Simulation summary

Cd₄Mg₂TeSSe₄ [C2/m] by GGA-PBEsol (remark: doubtful: the cell and its end members may not have kept one structure) -> mixing enthalpy with respect to Immm MgCd₂SSe₂ and Immm MgCd₂TeSe₂ 2.712 meV/atom